Q: What does PET-OMat-S (machine-learned potential) give for AgPtSc (I4mm, no. 107)?
A: The second-order elastic constant C$_{44}$ is 49.09 GPa and the VRH Poisson's ratio is 0.350.

Q: What does PET-OMAD-S (machine-learned potential) give for hexagonal BiK$_3$ (P6$_3$/mmc, no. 194)?
A: The second-order elastic constant C$_{44}$ is 4.65 GPa, the VRH Poisson's ratio is 0.252, the longitudinal sound velocity v$_l$ (polycrystalline) is 2.474 km s⁻¹, the transverse sound velocity v$_t$ of the polycrystalline aggregate is 1.424 km s⁻¹ and the Θ$_D$ (elastic) is 133.3 K.

Task: estimate the PET-OMat-S (machine-learned potential) result for AlCuGa$_4$Te$_8$ (P-42m, no. 111).
Answer: second-order elastic constant C$_{44}$ 23.46 GPa, VRH Poisson's ratio 0.245, longitudinal sound velocity v$_l$ (polycrystalline) 3.164 km s⁻¹, transverse sound velocity v$_t$ of the polycrystalline aggregate 1.838 km s⁻¹ and Θ$_D$ (elastic) 192.8 K

Q: What does PET-OMat-S (machine-learned potential) give for ordered AlP$_{0.8}$Sb$_{0.2}$ (I-4m2, no. 119)?
A: The second-order elastic constant C$_{44}$ is 50.54 GPa, the VRH Poisson's ratio is 0.269, the empirically predicted hardness H$_V$ is 6.049 GPa, the longitudinal sound velocity v$_l$ (polycrystalline) is 6.718 km s⁻¹, the transverse sound velocity v$_t$ of the polycrystalline aggregate is 3.776 km s⁻¹ and the Θ$_D$ (elastic) is 443.2 K.

Q: What does PET-MAD-S 1.6 (machine-learned potential) give for Mo$_3$N$_5$Nb$_2$ (P-6m2, no. 187)?
A: The second-order elastic constant C$_{44}$ is 113.4 GPa, the VRH Poisson's ratio is 0.272, the longitudinal sound velocity v$_l$ (polycrystalline) is 7.103 km s⁻¹, the transverse sound velocity v$_t$ of the polycrystalline aggregate is 3.973 km s⁻¹ and the Θ$_D$ (elastic) is 602.9 K.

Task: estimate the DFT-PBEsol result for CuGeLa$_2$ (Fm-3m, no. 225).
Answer: second-order elastic constant C$_{44}$ 23.00 GPa, polarization-averaged intraband plasma energy 3.316 eV, orientation-averaged ρλ product 16.75 10⁻¹⁶ Ω m², VRH Poisson's ratio 0.364, longitudinal sound velocity v$_l$ (polycrystalline) 3.545 km s⁻¹ and transverse sound velocity v$_t$ of the polycrystalline aggregate 1.641 km s⁻¹

Q: What does DFT-PBEsol give for AgAsCaS$_4$ (I-4, no. 82)?
A: The second-order elastic constant C$_{44}$ is -4.71 GPa.

Q: What does PET-OMAD-S (machine-learned potential) give for CdP$_2$ (I4$_1$22, no. 98)?
A: The second-order elastic constant C$_{44}$ is 41.53 GPa and the VRH Poisson's ratio is 0.277.